| formula | symmetry | case | method | remark | result |
|---|---|---|---|---|---|
| monoclinic HfO2 | P21/c | interstitial F next to interstitial H | HSE | F_i–H_i can rearrange into a lower defect | spin magnetic moment in the +1 charge state 1 Bohr magnetons; spin magnetic moment in the 0 charge state 0 Bohr magnetons; spin magnetic moment in the -2 charge state 0 Bohr magnetons |
| diamond cubic Si | Fd-3m | Sn on Si's site next to interstitial Fe | r²SCAN | - | complex binding energy (positive if bound) for Sn_Si× + Feᵢ• → (Sn_Si–Feᵢ)• 0.07 eV; complex binding energy (positive if bound) for Sn_Si× + Feᵢ× → (Sn_Si–Feᵢ)× -0.06 eV |
| LaIrGe(101) surface | I4₁md, #109 | outermost layer La, subsurface Ge | r²SCAN | - | work function Φ 2.85 eV |
| AgRu₂(P₂O₇)₂(011̄) surface | P1̄, #2 | outermost layer O, subsurface Ag, P and O | r²SCAN | - | work function Φ 6.00 eV |